DFT results

When RhSi (space group Pnma) is calculated with r²SCAN, the mean Bader charge of Rh is -0.83 e and the mean Bader charge of Si is 0.83 e.